DFT results

Q: What does r2SCAN meta-GGA give for a neutral V_Sc center (site 1 of 3) in ordered Sc0.875Al0.125N (Cmmm) (32-atom host supercell) (remark: doubtful: the moment doesn't fit the electron count, so bands are partly filled on this k-mesh)?
A: The calculated max. energy gap near EF is 0.467 eV and the calculated highest occupied to lowest unoccupied eigenvalue gap is 0.000 eV.

Task: estimate the mBJ result for Ga substituting for Mg in alpha-MgH2 (P42/mnm) (1 in 16).
Answer: calculated max. energy gap near EF 3.951 eV and calculated highest occupied to lowest unoccupied eigenvalue gap 0.000 eV

Task: estimate the HSE06 hybrid DFT result for a neutral V_W center (next to 4 S and 2 Se) in a sheet of W3S5Se (27-atom host supercell) (remark: doubtful: the moment doesn't fit the electron count, so bands are partly filled on this k-mesh).
Answer: calculated max. energy gap near EF 0.812 eV, calculated highest occupied to lowest unoccupied eigenvalue gap 0.000 eV, net spin magnetization integrated over the cell 1 μB and maximum spin magnetic moment on a single atom 0.247 μB

Q: What does DFT-LDA give for a S_As center in wurtzite AlAs (P63mc) (1/18 substitution)?
A: The calculated max. energy gap near EF is 1.428 eV and the calculated highest occupied to lowest unoccupied eigenvalue gap is 0.000 eV.
As measured, undoped AlAs (F-43m) has a band gap of 2.16 eV (approximate).

Task: estimate the DFT (PBE) result for HfZr2TiO8 (P2).
Answer: calculated max. energy gap near EF 2.943 eV and calculated highest occupied to lowest unoccupied eigenvalue gap 2.943 eV

Q: What does HSE06 hybrid DFT give for ordered Mo0.5W0.5O3 (P4mm) ((001) biaxial strain, ε∥ = +1.5%)?
A: The calculated max. energy gap near EF is 1.068 eV and the calculated highest occupied to lowest unoccupied eigenvalue gap is 1.068 eV.

Task: estimate the PBE+D3(BJ) result for P substituting for As (next to 1 B) in Al2BAs3 (P3m1) (1 in 12).
Answer: calculated max. energy gap near EF 0.513 eV and calculated highest occupied to lowest unoccupied eigenvalue gap 0.513 eV

Q: What does PBE+D3(BJ) give for ordered In0.5Ga0.5S0.5Se0.5 (P3m1)?
A: The calculated max. energy gap near EF is 0.520 eV and the calculated highest occupied to lowest unoccupied eigenvalue gap is 0.520 eV.

Q: What does HSE06@PBE give for Ba2Hf7O16 (R-3)?
A: The calculated max. energy gap near EF is 5.825 eV and the calculated highest occupied to lowest unoccupied eigenvalue gap is 5.825 eV.

Q: What does r2SCAN meta-GGA give for a neutral V_Zn center in ordered Mg0.75Zn0.25O (Pm-3m) (32-atom host supercell)?
A: The calculated max. energy gap near EF is 3.755 eV and the calculated highest occupied to lowest unoccupied eigenvalue gap is 0.000 eV.

Task: estimate the HSE06@PBE result for a neutral V_O center (site 3 of 3) in ordered Ge0.25Si0.75O2 (C2/m) (36-atom host supercell).
Answer: calculated max. energy gap near EF 5.277 eV and calculated highest occupied to lowest unoccupied eigenvalue gap 5.277 eV

Q: What does DFT (PBEsol) give for a neutral V_Ba center in ordered BaZr0.5Hf0.5O3 (P4/mmm) (30-atom host supercell) (remark: doubtful)?
A: The calculated max. energy gap near EF is 3.438 eV and the calculated highest occupied to lowest unoccupied eigenvalue gap is 0.000 eV.

Q: What does r2SCAN meta-GGA give for an Al_Sn center in CuSnF6 (P-1) (1/4 substitution)?
A: The calculated max. energy gap near EF is 2.236 eV and the calculated highest occupied to lowest unoccupied eigenvalue gap is 0.000 eV.

Task: estimate the revPBE result for a Sn_P center in chalcopyrite-type ZnGeP2 (1/16 substitution).
Answer: calculated max. energy gap near EF 0.545 eV and calculated highest occupied to lowest unoccupied eigenvalue gap 0.000 eV
As measured, undoped ZnGeP2 (I-42d) has a band gap of 2.1 eV (single crystal, 300 K).

Q: What does rSCAN give for Li2BaTa2O7 (I4/mmm)?
A: The calculated max. energy gap near EF is 2.679 eV and the calculated highest occupied to lowest unoccupied eigenvalue gap is 2.679 eV.

Q: What does r2SCAN meta-GGA give for h-MgO (P63/mmc)?
A: The calculated max. energy gap near EF is 3.923 eV and the calculated highest occupied to lowest unoccupied eigenvalue gap is 3.923 eV.
As measured, MgO (magnesia, Fm-3m) has a band gap of 7.8 eV.

Task: estimate the r²SCAN+rVV10 result for a neutral Te vacancy (site 5 of 5) in Mg3Zn5Te8 (Pmm2) (32-atom cell).
Answer: calculated max. energy gap near EF 1.554 eV and calculated highest occupied to lowest unoccupied eigenvalue gap 1.554 eV

Q: What does mBJ give for a neutral V_N center (next to 3 Ga and 1 In) in ordered In0.2Ga0.4Al0.4N (Cm) (30-atom host supercell) (remark: doubtful)?
A: The calculated max. energy gap near EF is 1.274 eV.

Q: What does HSEsol give for a neutral Ga_In center in ordered In0.5Ga0.5P (P3m1) (36-atom host supercell)?
A: The calculated max. energy gap near EF is 1.404 eV and the calculated highest occupied to lowest unoccupied eigenvalue gap is 1.404 eV.
As measured, In0.5Ga0.5P (phase not stated) has a band gap of 1.83 eV (p-type).

Task: estimate the DFT (PBEsol) result for a neutral Cr_i center in Cr2O3 (R-3c) (40-atom host supercell).
Answer: calculated max. energy gap near EF 0.485 eV and calculated highest occupied to lowest unoccupied eigenvalue gap 0.034 eV
In the lab, undoped Cr2O3 (eskolaite, R-3c) shows a band gap of 3.5 eV.

Q: What does GFN1-xTB (tight binding) give for ordered Ge0.25Si0.75 (R3m)?
A: The calculated max. energy gap near EF is 0.328 eV and the calculated highest occupied to lowest unoccupied eigenvalue gap is 0.328 eV.

Task: estimate the HSE06@PBE result for a Bi_Si center (site 3 of 4) in SiO2 (P1) (x_Bi = 25%).
Answer: calculated max. energy gap near EF 4.153 eV, calculated highest occupied to lowest unoccupied eigenvalue gap 1.441 eV, net spin magnetization integrated over the cell 1 μB and maximum spin magnetic moment on a single atom 0.179 μB
When undoped SiO2 (phase not stated) is measured, the band gap is 9.0 eV (300 K).

Q: What does LAK give for B substituting for Si (site 2 of 2) in HfZrSi2O8 (I-4m2) (25% B)?
A: The calculated max. energy gap near EF is 4.617 eV and the calculated highest occupied to lowest unoccupied eigenvalue gap is 0.177 eV.

Task: estimate the HSE06+D3(BJ) result for 1T-HfS2 (P-3m1).
Answer: calculated max. energy gap near EF 1.642 eV and calculated highest occupied to lowest unoccupied eigenvalue gap 1.642 eV
As measured, it has a band gap of 1.9 eV.